First-principles data

* Pr-doped polar orthorhombic HfO₂ (Pca2₁) with Pr on 18.8% of cation sites and charge-compensating vacancies on 4.69% of O sites, at zero stress, single quasirandom Hf₂₆Pr₆O₆₁ supercell without domain walls, tensor axes: 1 long axis, 3 along P (P = 0 in fluorite): LDA (remark: not checked against measurements; the polar phase is strongly distorted) C11 368 GPa, C22 369 GPa, C33 364 GPa, C23 143 GPa, C13 131 GPa, C12 146 GPa
* ZrO₂ in the polar orthorhombic Pca2_1 structure with Y replacing 3.12% and Gd replacing 3.12% of the cations, charge-balanced by vacancies on 1.56% of the O sites, at zero stress, single quasirandom Zr₃₀YGdO₆₃ supercell without domain walls, tensor axes: 1 long axis, 3 along P (P = 0 in fluorite): HSE06 (remark: not checked against measurements) C11 333 GPa, C22 385 GPa, C33 384 GPa, C23 127 GPa, C13 100 GPa, C12 131 GPa